{"compound": "Nb2Rb3AsSe11", "space_group": "Cc", "method": "vdW-DF2", "E_form [eV atom⁻¹]": -0.78}
{"compound": "C14 Al2Hf", "method": "r²SCAN+rVV10", "E_form [eV atom⁻¹]": -0.51}
{"compound": "AlMnCu2 Heusler alloy", "method": "r²SCANh", "E_form [eV atom⁻¹]": -0.23}
{"compound": "Na6Si3OS8", "space_group": "P2_1/c", "method": "revPBE+D3", "E_form [eV atom⁻¹]": -1.27}
{"compound": "MoCeO4Cl", "space_group": "Pc", "method": "r²SCAN", "E_form [eV atom⁻¹]": -2.73}
{"compound": "Hf2Au", "space_group": "I4/mmm", "method": "RPBE", "E_form [eV atom⁻¹]": -0.43}
{"compound": "SrBi2Nb2O9 (strontium bismuth niobate)", "space_group": "Cmc2_1", "method": "rVV10", "E_form [eV atom⁻¹]": -2.50}
{"compound": "tetragonal WSi2", "space_group": "I4/mmm", "experiment": "formation enthalpy -22.4 kcal/mol (tetragonal)", "method": "r²SCAN-L", "E_form [eV atom⁻¹]": -0.19}
{"compound": "Li2ZnGe", "space_group": "F-43m", "method": "GGA-PBE", "E_form [eV atom⁻¹]": -0.33}
{"compound": "UO2 (uranium dioxide)", "space_group": "Fm-3m", "experiment": "formation enthalpy -1085.2 kJ/mol (298 K)", "method": "GGA-PBEsol", "E_form [eV atom⁻¹]": -3.28}
{"compound": "cubic CsSnCl3", "space_group": "Pm-3m", "method": "GGA-PBEsol", "E_form [eV atom⁻¹]": -1.49}
{"compound": "double perovskite lanthanum magnesium titanate", "method": "GGA-PBE", "E_form [eV atom⁻¹]": -3.25}